According to PET-OMAD-S (machine-learned potential), La₃Ge (I4/mmm, no. 139) has a ΔH_f of -0.50 eV per atom.
According to PBEsol, Co₂Si (Fm-3m, no. 225) (remark: doubtful) has a net magnetization of 0.12 Bohr magnetons per atom.
At the HSE06 level, Zr₃ON (R32, no. 155) shows a density of electronic states g(E) within roughly 0.2 eV on either side of the Fermi level of 0.328 states/eV per atom.
At the rVV10 level, ordered PdSI₀.₅Br₁.₅ (Pm, no. 6) shows a min. optical phonon freq. at Γ (imag. as negative) of -81.21 cm^-1.